Computed values

(210) InScMgS4 surface (P-4m2) / r2SCAN+rVV10 / surface energy γ: 0.80 J/m2